Simulation summary

compound  space group  case  functional  remark  electron effective mass [m₀]  lab value
WMoSe2S2  P-6m2  4 + 4 superlattice  AM05  -  0.59  -
Y4AlGaN6  P-3m1  1 + 1 superlattice  DFT (PBE)  -  0.31  -
Cs2Ca2Br3Cl3  P-6m2  1 + 1 superlattice  DFT (PBE)  -  0.51  -
Cs2V2I3Br3  P-6m2  1 + 1 superlattice  r2SCAN meta-GGA  doubtful  2.05  -
cubic BaTiO3  Pm-3m  -  DFT (PBEsol)  -  0.57  BaTiO3 (phase not stated): electron mass 10 m_e (smallest effective mass, slightly oxygen-deficient)
SnGe3Te2Se2  R3m  2 + 2 superlattice  r2SCAN meta-GGA  -  0.26  -
PbSnSTe  R3m  -  mBJ  -  0.18  -
Zr2NiPtGe2  P-4m2  1 + 1 superlattice  mBJ  -  0.78  -
MgCd3Se2S2  Cmm2  1 + 1 superlattice  DFT (PBE)  -  0.13  -
LaYAl2O6  R32  1 + 1 superlattice  DFT (PBEsol)  doubtful  1.25  -
HfZrSnSiO8  I-4m2  1 + 1 superlattice  r2SCAN meta-GGA  -  0.69  -
BaFCl  P4/nmm  -  GLLB-SC  -  0.55  -
Pb2HfZrO6  P4mm  2 + 2 superlattice  DFT (PBEsol)  -  0.32  -
ordered Ba0.5Sr0.5O2  Pmmn  2 + 2 superlattice  r2SCAN meta-GGA  -  0.59  -
Zn4S2TeSe  I-42m  -  DFT (PBE)  -  0.12  -
Cd2ZnSeSTe  Pmn2_1  2 + 2 superlattice  DFT (PBEsol)  -  0.06  -
tetragonal PbTiO3  P4mm  -  DFT (PBE)  doubtful  1.05  -
ordered Hf0.5Ti0.5O2  P-4m2  -  GLLB-SC  doubtful  1.54  -
SnGeSeS  Pm  2 + 2 superlattice  DFT-LDA  doubtful  0.26  -
Ga2O3  Cmc21  -  GLLB-SC  -  0.39  Ga2O3 (β, C2/m): electron mass 0.284 m_e (single crystal, 300 K, isotropic, no detectable anisotropy, n-type, optical Hall effect)
MgZnSn2O6  Pm  1 + 1 superlattice  DFT (PBEsol)  -  0.16  -
HfZrGeSiO8  I-4  1 + 1 superlattice  DFT (PBE)  -  1.57  -
InGa2P3  P3m1  -  DFT (PBEsol)  -  0.09  -
tungsten sulfoselenide  P-6m2  2 + 2 superlattice  GFN1-xTB (tight binding)  -  0.58  -
BST50  P4/mmm  1 + 1 superlattice  DFT (PBE)  -  0.57  -
ceria (CeO2)  -  -  mBJ  doubtful  4.15  -
indium(I) iodide  Cmcm  -  DFT (PBE)  -  0.19  -
calcite-type GaBO3  R-3c  -  DFT (PBE)  -  0.57  -
PbZrO3  P4mm  -  DFT (PBEsol)  -  0.33  -
ScGaO3  P6_3/mmc  -  DFT (PBE)  -  0.36  -
greenockite (cadmium sulfide)  -  -  r2SCAN meta-GGA  -  0.16  electron mass 0.21 m_e (wurtzite, 300 K)
Fe2TeSeS2  Pm  1 + 1 superlattice  mBJ  doubtful  1.48  -